With DFT (PBEsol), we obtain for NiPd (P4/nmm) an in-plane Drude plasma frequency of 6.236 eV, a Drude plasma frequency for light polarized along c of 5.478 eV, a direction-averaged resistivity scaling figure of merit (ρ<sub>0λ</sub>) of 6.523 10⁻¹⁶ Ω m², a bulk resistivity × MFP, basal plane of 5.795 10⁻¹⁶ Ω m², a ρλ along the c-axis of 8.712 10⁻¹⁶ Ω m² and a Poisson's ratio from the Hill-averaged bulk and shear moduli of 0.335.